Simulation summary

DFT (r2SCAN) predicts that Al4GaIn3Sb8 in Pm has a mean electron effective mass of 0.07 electron masses. r²SCAN+rVV10 predicts that the (010) surface of Au2TlRbI4 in I222 (thickness t = 12.8 Å) has an electron affinity of 3.18 eV. DFT-PBEsol gives Co at the Ni position (CoNi) in Cu2NiPt in I4/mmm (sublattice concentration 1/8) a density of states within about 0.4 eV of the Fermi level of 1.265 states/eV per atom and a largest spin moment on one atom of 1.828 μB. DFT (LDA) gives Al12Co in Im-3 a density of states within about 0.4 eV of the Fermi level of 0.399 states/eV per atom. DFT (r2SCAN) gives Y substituting for Sc in ScHfPd6 in P63/mmc (1 in 4) a substitution energy of 0.08 eV. DFT-PBEsol predicts that PdIn7Sb8 in Cm (near configuration) (remark: doubtful) has an interaction energy of the pair (negative for attraction) of 0.004 eV. DFT (LDA) predicts that the (110) surface of Cs3BAs2 in C2/c (thickness t = 20.2 Å) has an electron affinity of 1.56 eV. DFT (r2SCAN) predicts that the (110) surface of Sc3MoN4 in P2/c (7.9 Å film) has a mean distance to the nearest neighbour of 2.079 Å, a distance between the film's outermost nuclei of 7.147 Å and a shortest distance between two atoms of 1.993 Å.